DFT results

We ran MACE-MPA-0 (machine-learned potential) on Th2P2SeS in P21/m (under 1 GPa) and found that its mean atomic volume is 21.9 Å³ per atom. We ran PET-MAD-S 1.6 (machine-learned potential) on Ta2WCN2 in Pm (remark: without LO-TO splitting) and found that its highest Γ-point phonon frequency is 742 cm⁻¹.